DFT results

Crystal  Space group  Case  Functional  Remark  Result
A15 Nb3Al  Pm-3n  Ti substituting for Nb, 1 in 24  DFT-r2SCAN  -  lattice parameter a 5.178 Å; average nearest-neighbor distance at the 14-coordinate dopant site 3.010 Å; change in cell volume per atom -0.050 %
NiPt2  I4_1/amd, No. 141  -  MS-B86bl  doubtful: it includes the strain energy of another functional's geometry  ΔH_f -0.1 eV/atom